{"formula": "PPd3Y", "sg": "I4mm", "xc": "HSEsol+SOC", "volume [Å³ per atom]": 17}
{"formula": "SSeSn", "sg": "P-3m1", "xc": "DFT-LDA", "volume [Å³ per atom]": 23}
{"formula": "Al3MoY2", "sg": "R-3m", "xc": "AM05", "volume [Å³ per atom]": 20}
{"formula": "Al2As3Ga", "sg": "Cmc2_1", "xc": "GFN1-xTB (tight binding)", "volume [Å³ per atom]": 22}